{"formula": "La2YTl3S3TeSe2", "sg": "P1", "xc": "DFT (PBEsol)", "mean electronic relative permittivity": 8.243, "long-wavelength refractive index (mean over directions)": 2.871}
{"formula": "Li3H3As2", "sg": "Pm", "xc": "DFT-LDA", "mean electronic relative permittivity": 5.010, "long-wavelength refractive index (mean over directions)": 2.238}
{"formula": "Cs3RbAuI2Cl", "sg": "Pm", "xc": "r2SCAN meta-GGA", "mean electronic relative permittivity": 2.787, "long-wavelength refractive index (mean over directions)": 1.669}
{"formula": "Cs2BaSrF6", "sg": "Fm-3m", "xc": "AM05", "mean electronic relative permittivity": 2.221, "long-wavelength refractive index (mean over directions)": 1.490, "birefringence (extraordinary less ordinary index)": 0.000}
{"formula": "K4AuCl3", "sg": "Pm-3m", "xc": "DFT-LDA", "mean electronic relative permittivity": 2.920, "long-wavelength refractive index (mean over directions)": 1.709, "birefringence (extraordinary less ordinary index)": 0.000}
{"formula": "rock salt lead monotelluride", "sg": "Fm-3m", "case": "+3.6% [111] uniaxial strain", "observed": "unstrained PbTe (Fm-3m): electronic permittivity = 33 (300 K), refractive index = 5.5 (at 10600 nm, 298 K)", "xc": "r2SCAN meta-GGA", "remark": "doubtful", "mean electronic relative permittivity": 22.38, "long-wavelength refractive index (mean over directions)": 4.731}
{"formula": "BeCd3S2Te2", "sg": "Cm", "xc": "DFT (PBEsol)", "remark": "doubtful", "mean electronic relative permittivity": 7.833, "long-wavelength refractive index (mean over directions)": 2.799}
{"formula": "KZn2BO3Br2", "sg": "R32", "xc": "r2SCAN meta-GGA", "mean electronic relative permittivity": 2.558, "long-wavelength refractive index (mean over directions)": 1.599, "birefringence (extraordinary less ordinary index)": 0.037}
{"formula": "SrAg2S2", "sg": "P-3m1", "xc": "DFT-LDA", "remark": "doubtful", "mean electronic relative permittivity": 8.058, "long-wavelength refractive index (mean over directions)": 2.839}
{"formula": "Ag3AlGa2O6", "sg": "C2/m", "case": "uniaxial [001] strain of +2%, laterally clamped", "xc": "DFT (PBEsol)", "remark": "doubtful", "mean electronic relative permittivity": 6.303, "long-wavelength refractive index (mean over directions)": 2.511}
{"formula": "CdZnSe2", "sg": "P-4m2", "xc": "DFT (PBEsol)", "remark": "doubtful", "mean electronic relative permittivity": 8.562, "long-wavelength refractive index (mean over directions)": 2.926}
{"formula": "Mg2WO5", "sg": "Cmcm", "xc": "DFT (PBEsol)", "mean electronic relative permittivity": 4.177, "long-wavelength refractive index (mean over directions)": 2.044}
{"formula": "Ca3MgO4", "sg": "Cmmm", "xc": "HLE16", "mean electronic relative permittivity": 3.279, "long-wavelength refractive index (mean over directions)": 1.811}
{"formula": "CaGaAsO", "sg": "P63mc", "case": "on the lattice of CaAlAsO", "xc": "DFT (PBEsol)", "remark": "doubtful: two programs disagree under PBEsol", "mean electronic relative permittivity": 7.977, "long-wavelength refractive index (mean over directions)": 2.824, "birefringence (extraordinary less ordinary index)": -0.667}
{"formula": "MgCd3S2Se2", "sg": "Fmm2", "xc": "r2SCAN meta-GGA", "mean electronic relative permittivity": 5.346, "long-wavelength refractive index (mean over directions)": 2.312}
{"formula": "Mg3ZnSn2O8", "sg": "R-3m", "xc": "r2SCAN+D3(BJ)", "mean electronic relative permittivity": 3.794, "long-wavelength refractive index (mean over directions)": 1.948}